Q: What does r2SCAN+rVV10 give for the reaction Ge-H* + aniline → Ge-NHPh* + H2 on Ge(100)-(2×1), with one H on each dimer atom (1.28 nm² cell) (remark: not checked against measurements)?
A: The reaction energy from the separated reactants to the adsorbed products is -0.07 eV, the overall reaction energy, separated reactants to separated products is -0.02 eV and the desorption energy E_des of the gas-phase product is 0.05 eV.

Q: What does transition-state theory on rev-vdW-DF2//r2SCAN+rVV10 give for (tert-butylimido)tris(dimethylamido)tantalum adsorbed on a full inhibitor layer of butanethiol (bound by BuSH → C4H9S* + ½ H2; 5.9 per nm²), less one molecule per cell, on clean Mo(110) surface (1.54 nm² cell, gas at 10 Pa) (remark: not checked against measurements; its electronic state is in doubt; with estimated vibrations)?
A: The log10(θ) at adsorption-desorption equilibrium for the intact molecule, 250 °C, reactions ignored is -10.8.

Task: estimate the r2SCAN+rVV10 result for dimethylbis(methylcyclopentadienyl)hafnium adsorbed on clean Co(0001) surface (1.47 nm² cell).
Answer: d(Hf_ads–Co_surf), shortest 2.75 Å, d(C_ads–Co_surf), shortest 2.07 Å, max. Δd/d0 of the molecule's Hf-C bonds on adsorption 19 % and sum of the Bader net atomic charges over the adsorbed molecule -0.12 e

Q: What does HSE06-D3(BJ)//r2SCAN+rVV10 give for the reaction Ru(chd)(CO)2* + H2 → RuH(CO)2(chd·H)* (and then RuC8H10O2 leaves to the gas) on β-Si3N4(0001) with 6.0 OH and 6.0 NH per nm², carrying the product of Ru(chd)(CO)3 → Ru(chd)(CO)2* + CO (1.50 nm² cell) (remark: not checked against measurements; a higher saddle may lie on the way; a lower path may exist; an unconfirmed saddle; the reference surface relaxed to a lower form; the saddle may be that of another motion; the slab has a lower form)?
A: The apparent activation energy relative to the separated reactants is 0.74 eV.